crystal; case; method; remark; result
OH-terminated SiO2(101) (α-cristobalite, single silanols, 4.9 OH nm⁻²); etch step (*O)3Si(CF3) + HF(g) → (*O)3SiF + CHF3(g) (HF replacing CF3), 1.63 nm² cell; transition-state theory on HSE06-D3(BJ)//r2SCAN+rVV10 with a CCSD(T) cluster correction; r2SCAN+rVV10 missed its lab check on barriers; "log₁₀[r(1 Torr, 250 °C)/s⁻¹] for reaction from the gas phase (r per free site) -16.9; log₁₀[r(1 Torr, 600 °C)/s⁻¹] for reaction from the gas phase (r per free site) -8.9; log10 of the rate constant in s⁻¹ for passage from the adsorbed state through the TS at 25 °C -31.7; log10 of the rate constant in s⁻¹ for passage from the adsorbed state through the TS at 250 °C -12.4; log10 of the rate constant in s⁻¹ for passage from the adsorbed state through the TS at 600 °C -2.2"
H-covered 4H-SiC(000-1) with bilayer steps; reaction SiHCl(g) + H* → SiH2Cl* (insertion in a surface bond) at a surface Si atom at a step's edge, 2.62 nm² cell; transition-state theory on ωB97M-V//r2SCAN+rVV10 with a CCSD(T) cluster correction; not checked against measurements; "log10 of the gas-surface reaction rate in s⁻¹ per free site at a reactant gas pressure of 1 Torr and 1100 °C 2.2; log10 of the gas-surface reaction rate in s⁻¹ per free site at a reactant gas pressure of 1 Torr and 1350 °C 2.3; log10 of the gas-surface reaction rate in s⁻¹ per free site at a reactant gas pressure of 1 Torr and 1600 °C 2.3; common logarithm of the rate constant in s⁻¹ for the adsorbed reactant to cross the barrier at 1100 °C 10.3; common logarithm of the rate constant in s⁻¹ for the adsorbed reactant to cross the barrier at 1350 °C 10.6; common logarithm of the rate constant in s⁻¹ for the adsorbed reactant to cross the barrier at 1600 °C 10.8"
clean silicon (001) surface with a 2×1 reconstruction; reaction Si2H6(g) → Si2H5* + H* (dissociative adsorption) at facing atoms of two dimer rows (bare Si and bare Si), 2.36 nm² cell; transition-state theory on rev-vdW-DF2//r2SCAN+rVV10; "r2SCAN+rVV10 missed its lab check on barriers; a state with two lone dangling bonds may have a lower, spin-polarized form; the saddle may be that of another motion"; "log10 of the gas-surface reaction rate in s⁻¹ per free site at a reactant gas pressure of 1 Torr and 600 °C 4.4; log10 of the gas-surface reaction rate in s⁻¹ per free site at a reactant gas pressure of 1 Torr and 800 °C 4.0; log10 of the gas-surface reaction rate in s⁻¹ per free site at a reactant gas pressure of 1 Torr and 1000 °C 3.7"
clean AlN(11-20); "reaction SiH4(g) → SiH3* + H* (dissociative adsorption; SiH3 goes to the N atom and H to the Al atom) at two bonded surface atoms (bare Al and bare N), 1.07 nm² cell"; transition-state theory on RPBE//r2SCAN+rVV10; r2SCAN+rVV10 missed its lab check on barriers; "log10 of the gas-surface reaction rate in s⁻¹ per free site at a reactant gas pressure of 1 Torr and 1100 °C 1.9; log10 of the gas-surface reaction rate in s⁻¹ per free site at a reactant gas pressure of 1 Torr and 1350 °C 2.0; log10 of the gas-surface reaction rate in s⁻¹ per free site at a reactant gas pressure of 1 Torr and 1600 °C 2.0"
H/Ge(111); "reaction SiH2Cl2(g) + H* → SiHCl2* + H2(g) (exchange with a surface group; the two bonds swap partners) at a surface Ge atom, 1.25 nm² cell"; transition-state theory on rev-vdW-DF2//r2SCAN+rVV10; not checked against measurements; "log10 of the gas-surface reaction rate in s⁻¹ per free site at a reactant gas pressure of 1 Torr and 300 °C -15.0; log10 of the gas-surface reaction rate in s⁻¹ per free site at a reactant gas pressure of 1 Torr and 400 °C -12.4; log10 of the gas-surface reaction rate in s⁻¹ per free site at a reactant gas pressure of 1 Torr and 500 °C -10.5; common logarithm of the rate constant in s⁻¹ for the adsorbed reactant to cross the barrier at 300 °C -5.5; common logarithm of the rate constant in s⁻¹ for the adsorbed reactant to cross the barrier at 400 °C -2.8"
F-terminated α-Al2O3(0001) (15.3 F/nm²); ligand transfer F* + HBr → Br* + HF, which hands Br to a top Al atom (originally bonded to 3 O and 3 F), 1.37 nm² cell; transition-state theory on r2SCAN+rVV10; "this method missed its lab check on barriers; a lower path may exist"; "log10 of the rate of passing over the activation barrier in s⁻¹ per available site, gas reactant at 1 Torr, 150 °C -37.5; log10 of the rate of passing over the activation barrier in s⁻¹ per available site, gas reactant at 1 Torr, 250 °C -29.8; log10 of the rate of passing over the activation barrier in s⁻¹ per available site, gas reactant at 1 Torr, 350 °C -24.5; lg(k/s⁻¹) at 150 °C, reactant already adsorbed -30.1; lg(k/s⁻¹) at 250 °C, reactant already adsorbed -22.2"
clean silicon (001) surface with a 2×1 reconstruction; "reaction C2H2(g) → C2H2* (addition to dangling bonds; one C atom bonds to each site) at the two atoms of one dimer (bare Ge and bare Ge), 2.36 nm² cell"; transition-state theory on r2SCAN+rVV10; this method missed its lab check on barriers; "log10 of the gas-surface reaction rate in s⁻¹ per free site at a reactant gas pressure of 1 Torr and 600 °C 4.8; log10 of the gas-surface reaction rate in s⁻¹ per free site at a reactant gas pressure of 1 Torr and 800 °C 4.4; log10 of the gas-surface reaction rate in s⁻¹ per free site at a reactant gas pressure of 1 Torr and 1000 °C 4.2; common logarithm of the rate constant in s⁻¹ for the adsorbed reactant to cross the barrier at 400 °C 10.5; common logarithm of the rate constant in s⁻¹ for the adsorbed reactant to cross the barrier at 600 °C 10.8; common logarithm of the rate constant in s⁻¹ for the adsorbed reactant to cross the barrier at 800 °C 11.1"
β-Si3N4(0001) surface with 6.0 NH2 and 6.0 NH groups per nm²; "etch step (*N)SiF3 + HCOOH(g) → *NH + SiF3(OCHO)(g) (HCOOH breaking the last Si-N back bond; once the site has reacted with 2 HF), 1.50 nm² cell"; transition-state theory on r2SCAN+rVV10; this method missed its lab check on barriers; "log10 of the rate of passing over the activation barrier in s⁻¹ per available site, gas reactant at 1 Torr, 250 °C -1.1; log10 of the rate of passing over the activation barrier in s⁻¹ per available site, gas reactant at 1 Torr, 600 °C -0.5; lg(k/s⁻¹) at 25 °C, reactant already adsorbed -3.1; lg(k/s⁻¹) at 250 °C, reactant already adsorbed 3.0; lg(k/s⁻¹) at 600 °C, reactant already adsorbed 6.2"
pristine Cu(111) surface; reaction W(CO)6 → W(CO)5* + CO* (dissociative adsorption), 0.88 nm² cell; transition-state theory on rev-vdW-DF2//r2SCAN+rVV10; "r2SCAN+rVV10 missed its lab check on barriers; a barrierless path may exist"; "log10 of the gas-surface reaction rate in s⁻¹ per free site at a reactant gas pressure of 1 Torr and 100 °C -1.6; log10 of the gas-surface reaction rate in s⁻¹ per free site at a reactant gas pressure of 1 Torr and 200 °C -1.3; log10 of the gas-surface reaction rate in s⁻¹ per free site at a reactant gas pressure of 1 Torr and 300 °C -1.0; log10 of the gas-surface reaction rate in s⁻¹ per free site at a reactant gas pressure of 1 Torr and 400 °C -0.8"
clean germanium (001) surface with a 2×1 reconstruction; "reaction BH3(g) → BH2* + H* (dissociative adsorption; BH2 goes to the Ge atom and H to the Sn atom) at neighbouring atoms of two dimers in one row (bare Ge and bare Sn), 2.56 nm² cell"; transition-state theory on rev-vdW-DF2//r2SCAN+rVV10; "r2SCAN+rVV10 missed its lab check on barriers; a higher saddle may lie on the way"; "log10 of the gas-surface reaction rate in s⁻¹ per free site at a reactant gas pressure of 1 Torr and 300 °C 4.0; log10 of the gas-surface reaction rate in s⁻¹ per free site at a reactant gas pressure of 1 Torr and 400 °C 3.8; log10 of the gas-surface reaction rate in s⁻¹ per free site at a reactant gas pressure of 1 Torr and 500 °C 3.6; common logarithm of the rate constant in s⁻¹ for the adsorbed reactant to cross the barrier at 300 °C 5.0; common logarithm of the rate constant in s⁻¹ for the adsorbed reactant to cross the barrier at 400 °C 6.2; common logarithm of the rate constant in s⁻¹ for the adsorbed reactant to cross the barrier at 500 °C 7.2"
amorphous InGaZnO4 with 6.9 OH/nm²; "reaction O-Mg(C5H5)* + H2O → O-Mg(OH)* + CpH (co-reactant's ligand exchange; following O-H* + MgCp2 → O-Mg(C5H5)* + CpH; the grafted Mg is bonded to one O and one OH of the surface), 1.16 nm² cell"; transition-state theory on rev-vdW-DF2//r2SCAN+rVV10; "r2SCAN+rVV10 missed its lab check on barriers; one patch of a glass that a learned potential made; the products lie above the transition state"; "log10 of the gas-surface reaction rate in s⁻¹ per free site at a reactant gas pressure of 1 Torr and 400 °C 4.8; common logarithm of the rate constant in s⁻¹ for the adsorbed reactant to cross the barrier at 100 °C 7.3; common logarithm of the rate constant in s⁻¹ for the adsorbed reactant to cross the barrier at 200 °C 8.5; common logarithm of the rate constant in s⁻¹ for the adsorbed reactant to cross the barrier at 300 °C 9.3; common logarithm of the rate constant in s⁻¹ for the adsorbed reactant to cross the barrier at 400 °C 9.9"